Computed values

With DD-RSH-CAM, we obtain for Ge on the Ga site in ZB GaAs a Ge–As nearest-neighbour bond length for charge +1 of 2.45 angstrom and a displacement of Ge from the lattice site in charge state +1 of 0.01 angstrom.
Calculations on Ge on the Al site in CuAu-ordered GaAlAs2 (ordered alloy) with r2SCAN (remark: this charge state isn't settled) yield a Ge–As nearest-neighbour bond length for charge 0 of 2.53 angstrom and a displacement of Ge from the lattice site in charge state 0 of 0.03 angstrom.